Calculated properties

* monoclinic Ag-Zn-Al compound AgZn4Al2 (C2/m): HSE06 hybrid DFT (remark: doubtful: it includes the strain energy of another functional's geometry) formation energy 0.1 eV atom⁻¹
* triclinic Ga4SeSTe4 (P1): r2SCAN meta-GGA formation energy -0.5 eV atom⁻¹
* orthorhombic Al3Zn3Cu3Ni2Co (Cmm2): r2SCAN+rVV10 formation energy -0.3 eV atom⁻¹
* TaRh2 (Cmmm): HSE06 hybrid DFT formation energy -0.8 eV atom⁻¹
* tetragonal NbCs2O3F (I4mm): DFT (PBEsol) formation energy -2.6 eV atom⁻¹
* Ca2Sn3Al (Cm): DFT (PBEsol) formation energy -0.5 eV atom⁻¹
* KAlMo2O8 (P-3m1): HSE06 hybrid DFT formation energy -2.3 eV atom⁻¹
* cubic lithium titanium rhodium germanide (LiTiRhGe) (F-43m): DFT (PBEsol) formation energy -0.8 eV atom⁻¹
* tetragonal lanthanum tin oxide (La6Sn3O2) (I4/mmm): DFT-LDA (remark: doubtful: it includes the strain energy of another functional's geometry) formation energy -1.6 eV atom⁻¹
* YIn2Al (P4/mmm): optB88-vdW formation energy -0.4 eV atom⁻¹
* tetragonal ordered In0.8Ga0.2P (I-4): optB86b-vdW (remark: doubtful: it includes the strain energy of another functional's geometry) formation energy -0.2 eV atom⁻¹
* tetragonal nickel silicide (NiSi) (P4/nmm): HSE06 hybrid DFT formation energy -0.5 eV atom⁻¹; vs observed: NiSi (Pnma): formation enthalpy = -89.6 kJ/mol (298 K)
* monoclinic zirconium tin platinum selenide (ZrSnPtSe6) (Cm): DFT-LDA (remark: doubtful: it includes the strain energy of another functional's geometry) formation energy -0.7 eV atom⁻¹
* tetragonal scandium tantalum oxide (ScTaO4) (I-4m2): WC (remark: doubtful: it includes the strain energy of another functional's geometry) formation energy -3.2 eV atom⁻¹
* tetragonal K2SeCl4 (I4/mmm): r2SCAN meta-GGA formation energy -1.4 eV atom⁻¹
* monoclinic Sb2Ga2S5Se (C2): DFT-LDA formation energy -0.4 eV atom⁻¹
* monoclinic GaSb3Se3Te3 (Pm): DFT-LDA (remark: doubtful: it includes the strain energy of another functional's geometry) formation energy -0.2 eV atom⁻¹
* monoclinic magnesium zirconium oxide (Mg2ZrO4) (C2/m): DFT (PBEsol) formation energy -3.0 eV atom⁻¹
* tetragonal K2RbFrOI2 (I4mm): r2SCAN+D3(BJ) formation energy -1.6 eV atom⁻¹
* HfSnO4 (Pnc2): DFT (PBEsol) formation energy -2.6 eV atom⁻¹
* ScCuIn (P63/mmc): DFT (PBEsol) formation energy -0.4 eV atom⁻¹
* orthorhombic yttrium indium gallium nitride (YIn2GaN4) (Pmm2): PET-OMAD-S (machine-learned potential) formation energy -0.5 eV atom⁻¹
* triclinic AlGaCu2SeS3 (P1): r2SCAN meta-GGA formation energy -0.8 eV atom⁻¹
* TaTiVCu (Ama2): r2SCAN meta-GGA formation energy 0.0 eV atom⁻¹